{"formula": "zinc-blende AlAs", "case": "neutral As vacancy, supercell of 54 atoms", "xc": "PBE", "remark": "doubtful: the moment doesn't fit the electron count, so bands are partly filled on this k-mesh", "net spin moment of the cell [μB]": 0.750, "largest spin moment on one atom [μB]": 0.042}
{"formula": "TaMoS4", "sg": "P-6m2, #187", "case": "substitutional As impurity at the S site (next to 3 Ta), 25% As doping", "xc": "PBE+D3(BJ)", "lattice constant a [Å]": 3.134, "lattice constant c [Å]": 12.70, "mean distance from the doped site to its 3 nearest neighbours [Å]": 2.782, "change in volume per atom [%]": -0.147}
{"formula": "ordered Ga0.5Al0.5P", "sg": "P-4m2, #115", "xc": "r2SCAN", "lattice constant a [Å]": 3.863, "lattice constant c [Å]": 5.458}
{"formula": "Na6S5O", "sg": "P31m, #157", "xc": "PBEsol0", "calculated band gap [eV]": 2.78}